DFT (r2SCAN) run on RhPt6Au (space group C2/m, no. 12) finished: formation energy = 0.03 eV/atom
DFT (r2SCAN) run on LaCoZn (space group P-62m) finished: nearest neighbours (Co–Zn) = 2.56 Å, nearest neighbours (La–Co) = 2.93 Å
DFT (r2SCAN) run on TaV3C (space group Pnma) finished: elastic constant (C11) = 443 GPa, elastic constant (C12) = 152 GPa, elastic constant (C13) = 148 GPa, elastic constant (C22) = 443 GPa, elastic constant (C23) = 156 GPa, elastic constant (C33) = 424 GPa
r²SCAN+rVV10 run on Rb3UNp2S6 (space group C2/m, no. 12) finished: formation energy = -1.87 eV/atom
DFT (r2SCAN) run on Pd3Cu2In (space group Cmmm, no. 65) finished: nearest neighbours (Pd–Cu) = 2.58 Å, nearest neighbours (Pd–In) = 2.68 Å
DFT (r2SCAN) run on Hf3Ni2Ir (space group Cmmm, no. 65) finished: plasma frequency = 4.00 eV, rms Fermi velocity = 4.00 ×10⁵ m/s, resistivity times mean free path = 13.0 ×10⁻¹⁶ Ω m², lowest plasma frequency = 2.88 eV, highest plasma frequency = 5.32 eV, resistivity times mean free path along best axis = 7.69 ×10⁻¹⁶ Ω m²
DFT (r2SCAN) run on Sc4FeSe (space group Pnma, no. 62) finished: mean Bader charge (Sc) = 1.23 e, mean Bader charge (Fe) = -3.22 e, mean Bader charge (Se) = -1.71 e
DFT (r2SCAN) run on YbYGe2O7 (space group C2) finished: sizes of spin moments (with spin-orbit coupling, Yb) = 0.88 μB, net spin moment (with spin-orbit coupling) = 0.92 μB per formula unit
r²SCAN+U run on CrIrO4 (space group Cmmm) finished: field gradient Vzz (Cr) = -2.42 ×10²¹ V/m², field gradient's asymmetry (Cr) = 0.69, quadrupole coupling size (Cr) = 8.77 MHz, highest NQR line (Cr) = 4.72 MHz
hybrid DFT (HSE06) run on Sr2MgReO6 (space group C2/m, no. 12) finished: calculated least direct gap = 1.26 eV
r²SCAN+rVV10 run on Rb2NaAsCl6 (space group I4/m, no. 87) finished: nearest neighbours (As–Cl) = 2.49 Å, nearest neighbours (Na–Cl) = 2.69 Å, nearest neighbours (Rb–Cl) = 3.35 Å
hybrid DFT (HSE06) run on Cu2As2Se5 (space group C2/m) finished: calculated band gap = 0.00 eV
DFT (r2SCAN) run on CuAu2Te4 (space group C2/m, no. 12) finished: elastic constant (C46) = -0.4 GPa
DFT (r2SCAN) run on ZrTa3C4 (space group Pm-3m, no. 221) finished: mean Bader charge (Zr) = 1.98 e, mean Bader charge (Ta) = 2.00 e, mean Bader charge (C) = -2.00 e
r²SCAN+rVV10 run on Na2MnZr2Te6 (space group C2/m, no. 12) finished: field gradient Vzz (Na) = 0.115 ×10²¹ V/m², field gradient's asymmetry (Na) = 0.71, quadrupole coupling size (Na) = 0.289 MHz, highest NQR line (Na) = 0.156 MHz, field gradient Vzz (Mn) = -0.77 ×10²¹ V/m², field gradient's asymmetry (Mn) = 0.56
DFT (r2SCAN) run on Ca2Ti3O8 (space group C2/m) finished: distance to the next valence band = 0.11 eV